DFT results

wz-GaN with a cation-site Y concentration of 33.3%, (0001) film at +1% biaxial strain, one quasi-random Ga32Y16N48 cell by DFT (r2SCAN) (remark: not checked against measurements) -> longitudinal sound velocity v_33^D 6.48 km/s
neutral K atom interacting with a neutral Cd atom in vacuum, lowest electronic state found, classical scattering by the repulsive part of the potential, by centre-of-mass energy by scalar-relativistic Hartree-Fock (remark: not checked against measurements) -> momentum-transfer cross section at 100 eV 4.42 Å², momentum-transfer cross section at 300 eV 2.58 Å², momentum-transfer cross section at 1000 eV 1.37 Å², momentum-transfer cross section at 3000 eV 0.677 Å²
gas-phase dissociation ZrMeCl3⁺ → ZrMeCl2⁺ + Cl by ωB97M-V//ωB97X-D3(BJ) (remark: not checked against measurements) -> dissociation energy (T = 0 K) 2.76 eV
amorphous SiO2 with 4.1 Si-CH3 per nm², C atom (in a molecule with no bond to the surface; bonded to 3 H and O; one of 3 alike) of intact adsorbed SiPh(OMe)3, coverage 0.69 per nm² by r2SCAN ΔSCF on r2SCAN+rVV10 geometries (remark: not checked against measurements; one small patch, and a learned potential made the glass) -> core-level C 1s binding-energy shift (relative to C bonded to 3 H and O in gaseous SiPh(OMe)3) -0.62 eV, initial-state part of the C 1s shift (relative to C bonded to 3 H and O in gaseous SiPh(OMe)3) -0.02 eV, final-state (screening) part of the C 1s shift (relative to C bonded to 3 H and O in gaseous SiPh(OMe)3) -0.60 eV